First-principles data

At the HSE06 level, the (010) surface of Cr7(PO4)6 (P-1) (ending in O (out of CrO3) over CrO2 (out of CrO3) and P, from the bulk band edges) shows an EA of 3.45 eV.